Computed values

ordered Cs₀.₅Rb₀.₅InBr₂ (space group #5), C2 order with 67% unlike pairs
functional: HSE06
remark: doubtful: it includes the strain energy of another functional's geometry
configurational energy relative to the ordered C2 structure containing 100% unlike pairs: -2.008 meV/atom

Cu₂AlBSe₄ (space group #82)
functional: PBEsol
elastic stiffness c13: 69.78 GPa
elastic stiffness c33: 121.4 GPa
elastic stiffness c44: 49.66 GPa
Poisson's ratio (Voigt–Reuss–Hill average): 0.306
polycrystalline longitudinal sound velocity: 5.078 km s⁻¹
polycrystalline shear wave velocity: 2.684 km s⁻¹